At the revPBE level, NbBiTe2 (No. 164) shows a density of electronic states g(E) within roughly 0.2 eV on either side of the Fermi level of 0.939 states/eV per atom and a mean Fermi speed of 3.319 10⁵ m/s.
At the DFT-PBEsol level, YAl3N4 (Cm) (on the lattice of InAl3N4) shows a ⟨d_NN⟩ of 1.907 Å and a mean Y-site bond distance (CN = 4) of 2.129 Å.